DFT results

Ca5(BO3)3F (Cm) by r2SCANh, of the electrons alone, at long wavelengths => birefringence δ 0.049, refractive index n 1.645; vs experiment: size of the birefringence = 0.053 (single crystal, at 589 nm)
ScTi3 (P63/mmc) by r2SCAN => V/N 18.9 Å³ per atom